First-principles data

When Si3GeP4Br4 in C2 is calculated with rev-vdW-DF2, the ΔE_mix vs. Ima2 SiPBr and Ima2 GePBr is -11.73 meV per atom.